First-principles data

RPBE on r2SCAN geometries gives a substitutional lanthanum impurity at the silicon site in CoSi2 (Fm-3m) (chemical-potential range limited by precipitation of the pure elements or by vacancies forming spontaneously, without other compounds as competing phases) (remark: not checked against measurements) a La impurity formation energy in the Co-rich limit, referenced to bulk La of 2.38 eV and a La impurity formation energy in the Si-rich limit, referenced to bulk La of 3.00 eV.
LAK on r2SCAN geometries predicts that a Zn atom (bonded to 4 O; 3.66 Å from the defect) at an O vacancy (charge 0; the missing O was bonded to 3 In and 1 Zn; nearest metals Zn at 1.6 Å, In at 2.1 Å, In at 2.3 Å, In at 2.8 Å and In at 2.9 Å) in amorphous In-Ga-Zn oxide (In:Ga:Zn = 5:1:6) (remark: such values missed their lab check; a learned potential made the glass; the sign means little, as η is near 1) has a ⁶⁷Zn quadrupole coupling constant (C_Q) of -17.7 MHz.